Computed values

With PBEsol, we obtain for the band of the Si-C stretch of CH3 bonded to Si (one mode per cell) at the reacting site before the step F* + SiMe3* → SiMe3F (earlier: SiMe3F dissociates at its bond to F) on adsorbate-free Mo(110) (lateral cell size 1.1 nm²) (remark: not checked against measurements) an out-of-plane IR intensity per cell of 2.2 km/mol.
Calculations on the reaction Rh(EtCp)(chd)* → Rh(chd)* + (EtCp)* on Rh(111) precovered with 7.6 O per nm² (1.57 nm² cell, chd: 1,3-cyclohexadiene) with harmonic transition-state theory on RPBE//rev-vdW-DF2 (remark: the layer has a lower arrangement that the search missed; counts from the reactant's rearranged layer; the top may be too high, as its layer is in a higher form than the reactant's; the search may have missed a lower arrangement of the layer; any barrier to entering the layer is left out; DFT didn't follow the whole path; may be too fast, as any rise to the separated fragments isn't counted) yield a log10 of the reactive sticking probability at 300 °C, assuming no blocking by the layer of -25.6.
Calculations on a Cl atom (bonded to Cl) of intact adsorbed Cl2 on In0.5Ga0.5As(110) (clean surface) (surface concentration Γ = 0.69 nm⁻²) with r2SCAN+rVV10 (remark: the alloy is an ordered stand-in; at best metastable, as a reacted form is lower) yield a d_Cl-Cl of 2.32 Å and a height above the topmost non-hydrogen atom of the adsorbate-free surface of 2.4 Å.
With HSE06, we obtain for C replacing O, plus added H, near the interface of an amorphous HfO2 layer on amorphous InGa3Zn2O8 (at a depth of 0.1 Å in amorphous HfO2 from interface 1) (remark: one site in one model; one charge is only metastable; the glass itself may hold the carrier; the passivant doesn't stay bonded at the defect; includes a wider rearrangement of the stack; its depth differs with its charge; this method missed its lab check) an E(+7/+5) − EV, with EV of amorphous InGa3Zn2O8 of 2.90 eV and an E(+3/+2) − EV, with EV of amorphous InGa3Zn2O8 of 3.45 eV.
With LDA, we obtain for ZrO2 in the polar orthorhombic (Pca2₁) phase with anion-site N (3.12%) and compensating vacancies on 1.56% of the O sites ((001) film, biaxial strain of 0%, Zr32O61N2 cell, homogeneous reversal via Pbcm in which oxygen passes through the cation planes) (remark: not checked against measurements) a switching barrier Eb of 151.4 meV per formula unit, an energy of the switched state relative to the initial state, with the dopant sites unchanged of 17.4 meV per formula unit and a ½ΔP on switching, c-axis component of 66.6 μC/cm².
Calculations on the reaction of adsorbed Si3H8 with adsorbed I to form adsorbed SiH3SiH2SiH2 and HI on the Si-terminated (210) surface of HfSi (lattice constants b < c < a) with optB88-vdW//rev-vdW-DF2 (remark: the same calculation in rev-vdW-DF2 missed its lab check; an adsorbate has partly split) yield an activation barrier with respect to the separately adsorbed reactants of 1.18 eV.
With DD-PBE0 on HSE06 geometries, we obtain for S(O) in B4 zinc oxide (charge +1, spin 1/2, about C1 symmetry, nucleus: O with 4 Zn at 1.94 to 1.99 Å, 3.28 Å from the atom with the most spin) (remark: this charge is never the stable one; not fully relaxed; probably depends on the cell's size; sensitive to the k-mesh) a ¹⁷O isotropic hyperfine coupling constant of -2.83 MHz, an anisotropic ¹⁷O hyperfine coupling constant b (A∥ = a + 2b) of -6.44 MHz and a site spin magnetisation (Voronoi-cell integration) of 0.035 electrons.
With r2SCAN, we obtain for heavily As-doped Si3Ge (P-4m2) with 1.04% substitution on the Si sublattice (3.8×10²⁰ cm⁻³) (chemically ordered alloy, neutral supercell dopants, site coordinated by 2 Si + 2 Ge, host r2SCAN lattice constants, mm2 site symmetry, SOC neglected) (remark: the same calculation in HSE06 missed its lab check; another form is close in energy, and other methods may prefer it) a calculated ΔEg (undoped host, same electron density, jellium background) of 0.000 eV.
With HSE06, we obtain for W(Al) in ordered AlSb0.125As0.875 (space group F-43m, #216) (ordered alloy, 16e Wyckoff site, mixed As3Sb1 coordination shell, average bond length 2.49 Å) a q_max (stable charge states) of 1 e and a minimum stable charge q_min of 0.00 e.
With RPBE, we obtain for an ordered alloy formed by replacing 1 out of every 16 Ru atoms with Zn in ruthenium (space group P6_3/mmc, #194) (cell formula Ru15Zn, SG P-6m2, charge 0, tensile axis [0001], other σij = 0) a true tensile stress σ at ε = 15% of 28.0 GPa and a true tensile stress σ at ε = 17.5% of 26.9 GPa.
With r2SCAN+rVV10, we obtain for O on Te's site in BiSbTe3 (space group P2/m) (an ordered alloy, on the 2n site with 1 Sb + 2 Bi neighbours at a mean 3.04 Å) an oxygen Bader net charge at a total defect charge of 0 of -1.21 e.
With r2SCAN+rVV10, we obtain for a lone Ge adatom on the bare (010) face of NiSi (space group No. 62 in the Pnma setting, b shortest) (remark: probably depends on the cell's size; the thin slab distorts; the surface is metastable, as it has a lower form) a d_min(adatom–Si) at the lowest-energy adsorption site of 2.40 Å, a had at the global-minimum site (zero at the clean surface's outermost atom) of 1.04 Å, a Bader charge q in the most favorable site of 0.07 e and a magnitude of the adatom's Hirshfeld magnetic moment (spin only) at the lowest-energy site of 0.00 Bohr magnetons.
Calculations on Co(Mg) in magnesium oxide (space group Fm-3m, #225) (charge +2, spin 1/2, about D3d symmetry, nucleus: O with 6 Mg at 2.09 to 2.12 Å, 3.62 Å from the atom with the most spin, mean of 6 alike) with r2SCAN on HSE06 geometries yield a ¹⁷O quadrupole coupling constant of -0.05 MHz and a site spin magnetisation (Voronoi-cell integration) of 0.002 electrons.
With r2SCAN+rVV10, we obtain for the reaction NH2* + H2S → SH* + NH3 (surface group's replacement) on amorphous Si2N2O with 1.7 NH2, 3.4 OH and 3.4 NH per nm² (periodic cell with a 1.18 nm² cross section) (remark: one patch of a glass that a learned potential made) a pre-reaction HOMO level of the slab relative to E_vac of -5.59 eV, a slab LUMO energy relative to vacuum before the reaction step of -1.15 eV, a change in outward electric dipole moment per cell on forming the activated complex from the unreacted surface of -0.24 e Å and a Hirshfeld charge on the reacting Si atom in the transition state of 0.53 e.
Calculations on CH2 adsorbed on Ir(111) precovered with 2.5 Me-amd per nm² (1.61 nm² cell, Me-amd: N,N'-dimethylacetamidinate) with rev-vdW-DF2 (remark: this method missed its lab check on clean surfaces) yield a ΔE_form (ref. CH4(g) and H2(g)) of 0.78 eV.
Calculations on HBr on sphalerite-type ZnS(110) with one H2S per top Zn, a third of which are split into SH and H (coverage 0.82 per nm², reacted: split into Br (on Zn) and H (on S), 1 Br-H bond opened) with r2SCAN+rVV10 (remark: not checked against measurements; other products may be lower) yield an adsorption energy of the reacted state relative to the gas-phase molecule (negative if exothermic) of -0.70 eV.
With RPBE on r2SCAN geometries, we obtain for Os(Zr) in zirconium carbide (space group Fm-3m, #225) (chemical potentials bounded by the elemental phases or spontaneous vacancy formation, competing compounds not considered) (remark: not checked against measurements) a defect formation energy of dissolved Os, Zr-rich chemical potentials, bulk Os reference of 3.21 eV and a defect formation energy of dissolved Os, C-rich chemical potentials, bulk Os reference of 2.34 eV.
With HSE06 on r2SCAN geometries, we obtain for an extra Ca atom in amorphous La2Si2O7 (charge +2, mean over cells) (remark: not checked against measurements; a learned potential made the glass) an energy barrier to migrate 10 Å from the most stable site of 2.18 eV.
Calculations on an H atom (neighbours In at 1.88 Å (which has 5 O), In at 1.94 Å (4 O); nearest O at 2.53 and 2.71 Å) at an O vacancy holding two H (charge +2; as one H on metal and a hydroxyl; the missing O was bonded to 2 In and 1 Ga; nearest metals In at 2.0 Å, In at 2.1 Å, Ga at 2.8 Å, Ga at 3.0 Å and Ga at 3.4 Å) in non-crystalline In–Ga–Zn oxide with [In]:[Ga]:[Zn] = 3:2:1 with r2SCAN (remark: such values missed their lab check, which had only other elements; a learned potential made the glass) yield a quadrupolar coupling C_Q(²H) of 0.059 MHz and a quadrupolar asymmetry parameter ηQ of 0.24.
Calculations on the Ca(Al)–Ti(Al) center in wurtzite aluminum nitride (space group P6_3mc, #186) (charge +1, spin 1/2, about C1 symmetry, nucleus: N with 3 Al at 1.90 to 1.94 Å and 1 Ca at 2.21 Å, with the most spin) with HSE06 yield a smallest-magnitude principal value of the ¹⁴N hyperfine tensor of -11.7 MHz, an intermediate-magnitude principal value of the ¹⁴N hyperfine tensor of -11.8 MHz, a ¹⁴N HFC tensor principal value of greatest magnitude of 95.5 MHz and a part of the ¹⁴N hyperfine constant a_iso due to core-electron spin polarization of -35.5 MHz.
Calculations on gaseous Ru(CO)3(tBu-dad) (name: tricarbonyl(1,4-di-tert-butyl-1,4-diazabutadiene)ruthenium) with G0W0@ωB97X-D3(BJ)//ωB97X-D3(BJ) (remark: not checked against measurements) yield a binding energy of occupied level 19, counted from the highest, with levels of like energy grouped of 15.3 eV, a binding energy of occupied level 20, counted from the highest, with levels of like energy grouped of 15.6 eV, a binding energy of occupied level 21, counted from the highest, with levels of like energy grouped of 16.0 eV, a binding energy of occupied level 22, counted from the highest, with levels of like energy grouped of 16.2 eV, a binding energy of occupied level 23, counted from the highest, with levels of like energy grouped of 17.0 eV and a binding energy of occupied level 24, counted from the highest, with levels of like energy grouped of 17.0 eV.
With r2SCAN, we obtain for Si(Ga) in ordered Ga0.875Al0.125As (space group F-43m, #216) (alloy with ordered site occupancy, 4a crystallographic site with 4 adjacent arsenic atoms, 2.46 Å away on average) a silicon Bader net charge at a total defect charge of +1 of 1.18 e.
With HSE06 on r2SCAN geometries, we obtain for a Zn atom (bonded to 4 O; 2.08 Å from the defect) at an O vacancy (charge 0; the missing O was bonded to 1 Ga and 2 Zn; nearest metals Ga at 1.4 Å, Zn at 1.5 Å, Zn at 2.1 Å, Zn at 3.1 Å and In at 3.5 Å) in non-crystalline In–Ga–Zn oxide with [In]:[Ga]:[Zn] = 2:1:3 (remark: such values missed their lab check; a learned potential made the glass) a zinc-67 quadrupolar coupling C_Q of 14.9 MHz.
With r2SCAN, we obtain for a Zn atom (bonded to 3 O and 1 H; to 4 O without the defect; 1.76 Å from the defect) at an O vacancy holding one H (charge +1; as H on metal; the missing O was bonded to 1 Ga and 3 Zn; nearest metals Ga at 1.8 Å, Zn at 2.1 Å, Zn at 2.6 Å, Zn at 2.8 Å and Ga at 3.2 Å) in amorphous Ga-Zn mixed oxide with a molar Ga-to-Zn ratio of 1:5 (remark: such values missed their lab check; a learned potential made the glass) a zinc-67 quadrupolar coupling C_Q of 24.3 MHz and a quadrupolar asymmetry parameter ηQ of 0.17.
Calculations on an Al atom (bonded to 3 O at 1.82 to 1.90 Å and 2 Al at 2.66 to 2.83 Å; 1.2 Å from the defect's centre; 3.7 Å into the amorphous Al2O3 from the interface) at an O vacancy (charge 0; 2.8 Å into the amorphous Al2O3 from the interface) in a stack of overlayer of Al2O3 on (001)-oriented In0.5Ga0.5As terminated by arsenic atoms with r2SCAN ΔSCF on HSE06 geometries (remark: atoms' shifts narrowly missed their lab check; one small model of the interface; the alloy is an ordered stand-in; without the defect, a final state kept from drawing electrons into an empty level; a final state kept from drawing electrons into an empty level; the frozen core made Al's shifts 12% off in test molecules; not converged with the cell's size) yield an Al 2p CLS vs. the same atom with the defect absent of -1.22 eV.
With r2SCAN, we obtain for one impact of a neutral 5 eV O atom on restructured form of amorphous SiO2 with F (0 K slab, normal-incidence trajectory whose line lies 0.56 Å from F 1.4 Å under the top and 0.92 Å from Si 2.3 Å under the top) (remark: not checked against measurements; one trajectory, not a mean; a learned potential made the glass) a permanent energy change from the O impact (relaxed slab with the O and any ejected species at rest, vs. untouched slab and free projectile) of -0.23 eV.
With r2SCAN+rVV10 on rev-vdW-DF2 geometries, we obtain for an ordered monolayer of the silanetriol C8H20O3Si (O-H* + R-Si(OH)3 → O-Si(OH)2R* + H2O, R = octyl) on hydroxylated rutile SnO2(110), with 4.7 terminal OH and 4.7 bridging OH per nm² (2-molecule cell, 4.66 molecules/nm²) (remark: not checked against measurements; sensitive to the slab's thickness; the silanes aren't cross-linked) a reaction energy per molecule relative to the uncoated surface and gas-phase molecules (negative = favorable) of -0.88 eV.
With HSE06, we obtain for the Cd(In)–Cd(In) center in zinc-blende indium phosphide (charge -1, spin 1/2, about C2v symmetry, nucleus: P with 2 In at 2.52 Å and 2 Cd at 2.60 Å, with the most spin) (remark: probably depends on the cell's size; the isotropic part lacks core polarization) a weakest principal phosphorus-31 hyperfine coupling of -70.0 MHz, a middle principal phosphorus-31 HFC value by magnitude of -72.5 MHz and a largest-magnitude eigenvalue of A(³¹P) of 277 MHz.
With LAK on r2SCAN geometries, we obtain for an O atom (bonded to 4 In; 3.41 Å from the defect) at an O vacancy with one H 4.4 Å away (charge -1; as H on metal; the missing O was bonded to 2 In and 2 Zn; the metals nearest to the vacant site are In at 1.8 Å, In at 2.0 Å, Zn at 2.2 Å, Zn at 3.2 Å and In at 3.5 Å) in amorphous In-Zn oxide (In:Zn = 2:1) (remark: such values missed their lab check; a learned potential made the glass; the structure isn't a minimum in HSE06; it may ionize in a larger cell; metals trap two of the electrons, and in HSE06 such forms are almost never as stable as charge +1; the sign means little, as η is near 1) a C_Q (e²qQ/h) of ¹⁷O of 1.67 MHz.
With harmonic transition-state theory on RPBE//rev-vdW-DF2, we obtain for Ti(C6H6)2(NH3)(a) → Ti(C6H6)(NH3)(a) + C6H6(a), TiN(100), N/Ti termination (remark: the path may rise further; only an estimate, as no saddle converged) a log10(k1/s⁻¹), forward step, T = 200 °C of 3.4, a log10(k1/s⁻¹), forward step, T = 300 °C of 5.0, a log10(k1/s⁻¹), forward step, T = 400 °C of 6.1 and a common logarithm of the rate constant of the back reaction in s⁻¹ per site, at 300 °C and unit coverages of 2.1.
With optB88-vdW on rev-vdW-DF2 geometries, we obtain for an ordered monolayer of the carboxylic acid C13H23F3O2 (R-COOH → RCOO* + ½ H2, R = 12,12,12-trifluorododecyl) on bare Au(111) substrate (2-molecule cell, 3.92 molecules/nm²) (remark: not checked against measurements; noisy by about 0.05 eV; without the herringbone reconstruction) a work function of the surface without the monolayer of 5.51 eV.
With HSE06 on r2SCAN+rVV10 geometries, we obtain for Li-Y co-doped wurtzite ZnO with 8.33% Li and 8.33% Y on the cation sites (zero stress, single Zn40Li4Y4O48 SQS, lowest-energy unconstrained switching path found, 48 f.u. reversed) (remark: not checked against measurements) a switching barrier Eb of 41.0 meV per formula unit.